Simulation summary

Q: What does rev-vdW-DF2 give for MeOH adsorbed on bare NiSi(010), in the setting Pnma, whose b is the shortest axis (associative (non-dissociative) adsorption at 0.89 nm⁻²) (remark: the thin slab distorts; the surface is metastable, as it has a lower form)?
A: The shortest adsorbate–surface O–Si distance is 1.89 angstrom.